Cs2PbBr2ClI (space group I4mm) / r2SCAN+rVV10 (remark: doubtful: it includes the strain energy of another functional's geometry) / enthalpy of mixing ΔH_mix from the I4mm end members Cs2PbBr3I and Cs2PbCl3I 17.56 meV atom⁻¹